{"compound": "Ge1 Pb3 S1 Se2 Te1", "space_group": "#12", "method": "DFT (r2SCAN)", "remark": "doubtful", "hole effective mass m_h* harmonically averaged over directions [m₀]": 0.135}
{"compound": "K2Li2HfS4", "space_group": "C2/m", "system": "+1.12% shear strain between [010] and [001]", "method": "r2SCAN+rVV10+SOC", "remark": "doubtful", "hole effective mass m_h* harmonically averaged over directions [m₀]": 0.755}
{"compound": "Al1 Bi1 O3", "space_group": "#12", "system": "(001) plane strained biaxially by +2%", "method": "AM05", "remark": "doubtful", "hole effective mass m_h* harmonically averaged over directions [m₀]": 2.086}
{"compound": "wadsleyite (Mg₂SiO₄)", "space_group": "#74", "system": "(001) plane strained biaxially by +2.4%", "method": "DFT (r2SCAN)", "remark": "doubtful", "hole effective mass m_h* harmonically averaged over directions [m₀]": 2.291}
{"compound": "PdS2Br6", "space_group": "P-1", "system": "at 4 GPa", "method": "rev-vdW-DF2", "remark": "doubtful", "hole effective mass m_h* harmonically averaged over directions [m₀]": 0.844}
{"compound": "C2HgN2Se2", "space_group": "C2/m", "system": "at 2 GPa", "method": "DFT (LDA)", "hole effective mass m_h* harmonically averaged over directions [m₀]": 0.595}
{"compound": "KTlInF7", "space_group": "Imma", "system": "Imm2 order with 0% unlike pairs", "method": "DFT (r2SCAN)", "remark": "doubtful", "hole effective mass m_h* harmonically averaged over directions [m₀]": 4.557}
{"compound": "Ca1 O6 Pb2 Ti1", "space_group": "#99", "method": "DFT (r2SCAN)", "hole effective mass m_h* harmonically averaged over directions [m₀]": 0.748}
{"compound": "Br1 F6 Li1", "space_group": "#166", "method": "DFT (LDA)", "hole effective mass m_h* harmonically averaged over directions [m₀]": 3.284, "c11 [GPa]": 66.06, "c12 [GPa]": 29.38, "c13 [GPa]": 15.53, "c33 [GPa]": 80.26}
{"compound": "Bi1 Sc1 Se3", "space_group": "#2", "method": "DFT (r2SCAN)", "hole effective mass m_h* harmonically averaged over directions [m₀]": 0.441}
{"compound": "LaPS", "space_group": "Pnma", "system": "+1.5% uniaxial strain along [100]", "method": "DFT (r2SCAN)", "hole effective mass m_h* harmonically averaged over directions [m₀]": 2.010, "strain energy [meV atom⁻¹]": 1.911, "uniaxial stress (+ tensile, − compressive) [GPa]": 1.773}
{"compound": "TiBr2I2", "space_group": "Cmmm", "system": "+1.8% shear strain between [001] and [100]", "method": "SCAN", "hole effective mass m_h* harmonically averaged over directions [m₀]": 1.562}
{"compound": "K2GeBr6", "space_group": "I4/m", "method": "DFT (PBEsol)", "remark": "doubtful", "hole effective mass m_h* harmonically averaged over directions [m₀]": 1.316}
{"compound": "Lu1 O4 Sb1", "space_group": "#13", "method": "DFT (r2SCAN)", "remark": "doubtful", "hole effective mass m_h* harmonically averaged over directions [m₀]": 2.764}
{"compound": "2H-AgAlO₂", "system": "shear strain of +6.75% between the [0001] and [112̄0] directions", "method": "GLLB-SC", "remark": "doubtful", "hole effective mass m_h* harmonically averaged over directions [m₀]": 4.290}
{"compound": "C2 Cu1 N3", "space_group": "#63", "method": "HSE06+D3(BJ)", "remark": "doubtful", "hole effective mass m_h* harmonically averaged over directions [m₀]": 1.047}